Computed values

## 1T-SnSe2 (P-3m1)
DFT-r2SCAN results
doping-optimised n-type power factor along the most favourable axis at 600 K for a 10 fs scattering time: 54.3 μW/(cm K²)
peak thermoelectric power factor (PF) for holes along the most favourable axis at 600 K with a constant relaxation time of 10 fs: 53.7 μW/(cm K²)
conductivity effective mass at an electron concentration of 10²⁰ cm⁻³ and 600 K: 0.40 m_e
p-type conductivity mass at 600 K and a doping level of 10²⁰ cm⁻³: 1.19 m_e
N_v*K* for electrons (n = 10²⁰ cm⁻³, T = 600 K): 5.9
Fermi surface complexity factor at 600 K for a hole concentration of 10²⁰ cm⁻³: 4.4

## Tl2PdBr2Cl2 (Cmmm)
DFT-r2SCAN results
doping-optimised n-type power factor along the most favourable axis at 600 K for a 10 fs scattering time: 26.5 μW/(cm K²)
peak thermoelectric power factor (PF) for holes along the most favourable axis at 600 K with a constant relaxation time of 10 fs: 11.2 μW/(cm K²)
conductivity mass for n-type doping of 10²¹ cm⁻³ at 600 K: 1.17 m_e
conductivity mass for p-type doping of 10²¹ cm⁻³ at 600 K: 1.47 m_e
N_v*K* at 600 K for an electron density of 10²¹ cm⁻³: 1.1